Co2 Fe1 Pd5 [I4/mmm]
functional: PBEsol+DMFT
largest long-lived d-shell local moment in the paramagnetic state: 2.975 Bohr magnetons
largest instantaneous d-shell moment m_inst: 3.086 Bohr magnetons

S5 Te3 V3 Zr1 [P3m1]
functional: PBEsol+DMFT
largest long-lived d-shell local moment in the paramagnetic state: 1.233 Bohr magnetons
largest instantaneous d-shell moment m_inst: 2.112 Bohr magnetons
quasiparticle mass renormalization: 2.115

B2 V2 Zr1 [I4/mmm]
functional: PBEsol+DMFT
largest long-lived d-shell local moment in the paramagnetic state: 0.116 Bohr magnetons
largest instantaneous d-shell moment m_inst: 1.797 Bohr magnetons
quasiparticle mass renormalization: 1.180

In1 Pd1 Ti1 [Cmcm]
functional: PBEsol+DMFT
largest long-lived d-shell local moment in the paramagnetic state: 0.453 Bohr magnetons
largest instantaneous d-shell moment m_inst: 1.685 Bohr magnetons
quasiparticle mass renormalization: 1.445